Calculated properties

| crystal | space group | case | theory | remark | result |
|---|---|---|---|---|---|
| hexagonal hafnium metal | P6$_3$/mmc, no. 194 | Pt solute atom at an Hf lattice site near the I2 SF on (0001) | RPBE on r²SCAN geometries | not checked against measurements; a lower structure may be missing | segregation energy at the site closest to the fault plane (negative = bound) -0.223 eV; minimum segregation energy among sites near the fault, negative if attractive -0.239 eV |
| Br-substituted C54-TiSi$_2$(131) (one Ti site, 2.8 Å below the Si/Ti-terminated surface) | - | axis convention a < b < c, Br relaxes away from the substitutional site | r²SCAN+rVV10 on rescaled rev-vdW-DF2 geometries | the same calculation in rev-vdW-DF2 missed its lab check on pure metals; a host atom moved far off its site; metastable, as a structure with a displaced host atom lies over 1 eV lower; reference state: a host atom moved far off its site; reference state: metastable, as a structure with a displaced host atom lies lower | E$_{segr}$ from a like site at 4.6 Å depth to this site (negative if exothermic) -0.10 eV |
| cubic boron monoarsenide | F$\bar{4}$3m, no. 216 | zirconium on a boron site at a coherent twin boundary (CTB) on (111), twinned by rotation, not reflection, net charge +1 | PBEsol on rescaled r²SCAN geometries (VASP) | not checked against measurements; uncertain by about 0.005 eV from the potential step across the fault | dopant segregation energy at the site closest to the fault plane, taken from the side of the polar fault with the lower dopant energy, negative values meaning segregation is favored 0.229 eV; dopant segregation energy at the most favorable site near the fault, taken from the side of the polar fault with the lower dopant energy, negative values meaning segregation is favored -0.037 eV |
| Rh in place of one Si atom 0.6 Å below the Ni-terminated δ-Ni2Si(100) surface | - | axes b < a < c | BEEF-vdW on rescaled rev-vdW-DF2 geometries | the same calculation in rev-vdW-DF2 missed its lab check on pure metals | E$_{segr}$ from a like site at 3.5 Å depth to this site (negative if exothermic) -0.23 eV |
| cubic hafnium mononitride | Fm$\bar{3}$m, no. 225 | O substituting for N at the cation-centred (111) coherent twin boundary | RPBE on r²SCAN geometries | not checked against measurements; the reference site may not be converged | segregation energy at the site closest to the fault plane (negative = bound) -0.067 eV |
| ZnS | F-43m | interstitial He at the intrinsic stacking fault on (111), charge 0 | HSE06 on r²SCAN geometries | not checked against measurements | minimum segregation energy over the fault sites (E$_{seg}$ < 0 when bound) -0.172 eV |
| hexagonal carborundum | P6$_3$mc, no. 186 | substitutional O on the C site at the (4,4) quadruple Shockley stacking fault on the (0001) plane, 4H polytype, Zhdanov symbol read towards the Si-terminated face, charge state q = 0 | HSE06 on r²SCAN geometries (VASP) | not checked against measurements; a lower structure may be missing | stacking-fault segregation energy (site closest to the fault plane, bulk k-site reference, negative if favorable) 0.155 eV; minimum segregation energy over sites near the fault (with respect to the cubic site in the bulk, negative for attraction) -0.167 eV |
| cubic germanium | Fd$\bar{3}$m, no. 227 | Te_Ge at the ESF on the (111) plane, in the q = 0 charge state | PBEsol on r²SCAN geometries | not checked against measurements; the reference site may not be converged; a lower structure may be missing | fault segregation energy on the r2SCAN ground-state site near the fault, not the most stable site in this method, negative means binding -0.170 eV |
| substitutional Hf at the Si site 2.1 Å below the Sc-terminated ScSi(010) surface | - | axes c < a < b, Hf relaxes off the site | BEEF-vdW on rescaled rev-vdW-DF2 geometries | the same calculation in rev-vdW-DF2 missed its lab check on pure metals; a host atom moved far off its site; reference state: run without spin, though it may be magnetic | E$_{segr}$ from a like site at 5.4 Å depth to this site (negative if exothermic) -0.61 eV |
| one Nb_Ti substitutional defect at 2.2 Å depth under the TiN(100) surface | - | - | BEEF-vdW on rescaled rev-vdW-DF2 geometries | the same calculation in rev-vdW-DF2 missed its lab check on pure metals; run without spin, though it may be magnetic; reference state: run without spin, though it may be magnetic | E$_{segr}$ from a like site at 4.2 Å depth to this site (negative if exothermic) -0.02 eV |
| CdSe | P63mc | Te on Se's site at the I2 stacking fault on (0001), charge 0 | r²SCAN (VASP) | not checked against measurements | segregation energy at the site closest to the fault plane (negative = bound) -0.009 eV |
| Ir_Co in CoSi(100) (Co/Si-terminated, site depth 0.1 Å) | - | - | RPBE on rescaled rev-vdW-DF2 geometries | the same calculation in rev-vdW-DF2 missed its lab check on pure metals | E$_{segr}$ from a like site at 4.3 Å depth to this site (negative if exothermic) -0.60 eV |
| cubic platinum | Fm$\bar{3}$m, no. 225 | V_Pt at the maximum of the generalized stacking fault energy curve for 1/6[11$\bar{2}$] slip on (111) | DFT-r2SCAN | not checked against measurements | segregation energy at the site closest to the fault plane (negative = bound) 0.133 eV; minimum segregation energy among sites near the fault, negative if attractive -0.049 eV |
| cubic carbon | Fd$\bar{3}$m, no. 227 | N_C at the ISF on the (111) plane, in the q = +1 charge state | HSE06 on r²SCAN geometries (VASP) | not checked against measurements | segregation energy at the site closest to the fault plane (negative = bound) 0.027 eV; minimum segregation energy among sites near the fault, negative if attractive 0.008 eV |
| C in place of one Al atom 2.9 Å below the Al-terminated NiAl(100) surface | - | - | rev-vdW-DF2 | this method missed its lab check on pure metals; metastable, as a structure with a displaced host atom lies lower; reference state: a host atom moved far off its site; reference state: metastable, as a structure with a displaced host atom lies lower | E$_{segr}$ from a like site at 5.7 Å depth to this site (negative if exothermic) -0.38 eV |
| Ti | P63/mmc | W on Ti's site at the top of the slip by 1/3[-12-10] on (10-10) | RPBE on r²SCAN geometries | not checked against measurements | segregation energy at the site closest to the fault plane (negative = bound) -0.312 eV |